At the r2SCAN level, AlRhSe3 in Pna21 shows a net magnetic moment μ of 0.00 μB/atom.
According to r2SCAN, BeRu in P6₃/mmc, no. 194 has a compression modulus of 239 GPa.